Computed values

With r2SCAN, we obtain for an In atom (with a share of the trapped electrons; neighbours O at 2.07, 2.19, 2.37, 2.37 and 2.46 Å; nearest metal Zn at 2.71 Å; 2.0 Å from the defect) at an O vacancy (charge 0; the missing O was bonded to 1 In and 3 Zn; nearest metals Zn at 1.7 Å, Zn at 1.9 Å, In at 2.0 Å, Zn at 2.5 Å and Ga at 3.5 Å) in amorphous InGaZnO4 (remark: not checked against measurements; a learned potential made the glass; it may ionize in a larger cell; with the core hole its sign may differ) an initial-state ΔBE(In 1s) vs. the In mean in the defect-free film of -0.05 eV and an initial-state In 1s core-level binding energy shift relative to the same atom in the defect-free structure of 0.46 eV.